Simulation summary

We ran PET-OMat-S (machine-learned potential) on Ta4W5 (P-3m1) and found that its formation energy per atom is -0.1 eV per atom.
We ran PBEsol+DMFT on WPtNi (P4/nmm) and found that its highest long-lived on-site d-electron moment in the paramagnetic (PM) phase is 0.348 Bohr magnetons, its largest equal-time local magnetic moment of any d shell is 1.024 Bohr magnetons and its quasiparticle mass renormalization is 1.929.
When Y3Zr2N4 (P-3m1) is calculated with PET-OMAD-S (machine-learned potential), the elastic stiffness constant C11 is 284.3 GPa, the elastic stiffness constant C12 is 70.66 GPa, the elastic stiffness constant C13 is 54.31 GPa, the elastic stiffness constant C33 is 198.4 GPa and the elastic stiffness constant C44 is -7.18 GPa.
When Zr3Zn2Sn (P4/mmm) is calculated with hybrid DFT (HSE06), the density of states N(E) averaged over approximately E_F ± 0.4 eV is 0.602 states/eV per atom.
When KRb3Pd2H4 (Amm2) is calculated with MACE-MPA-0 (machine-learned potential), the S-wave velocity of the polycrystalline material is 1.161 km s⁻¹ and the Debye temperature derived from elastic moduli is 136.3 K.
We ran MS2 on ScIn2N3 (P-3m1) (under biaxial strain of -0.5% in the (0001) plane) and found that its ΔE vs. the undeformed cell is 1.008 meV atom⁻¹ and its average in-plane stress (tensile positive) is -2.092 GPa.
We ran DFT (r2SCAN) on InCu4Sn (F-43m) and found that its average volume per atom is 15 Å³ per atom.
When SrGeF6 (R-3m) is calculated with DFT-PBEsol, the calculated bandgap energy is 5.5 eV.
When TiNb2Au9 (P-3m1) is calculated with DFT (r2SCAN), the average volume per atom is 18 Å³ per atom.
When Ta4NbVC3 (P3m1) is calculated with DFT-PBEsol, the formation energy per atom is -0.6 eV per atom.
We ran hybrid DFT (HSE06) on Pt4AlGa3Ge4 (P-43m) and found that its formation energy per atom is -0.6 eV per atom.
We ran DFT-PBEsol on NiAs-type NbS (P63/mmc) and found that its room-temperature resistivity is 34 μΩ·cm.
We ran PET-OMAD-S (machine-learned potential) on Ti2TaNbC4 (Pmmm) (remark: without LO-TO splitting) and found that its highest phonon wavenumber at q = 0 (without LO–TO splitting) is 707 cm-1.
When Cs3SbF6 (R3) is calculated with PET-MAD-S 1.6 (machine-learned potential), the elastic stiffness constant C44 is 5.42 GPa, the highest zone-center phonon frequency of the computed cell is 462.8 cm-1, the isotropic Poisson ratio (VRH) is 0.394, the v_L (polycrystal) is 2.665 km s⁻¹, the S-wave velocity of the polycrystalline material is 1.117 km s⁻¹ and the Debye temperature derived from elastic moduli is 131.3 K.
We ran DFT (r2SCAN) on HfNbAl4 (F-43m) and found that its formation energy per atom is -0.4 eV per atom.
We ran MACE-MPA-0 (machine-learned potential) on AlBP2 (Pmn21) and found that its average volume per atom is 16 Å³ per atom.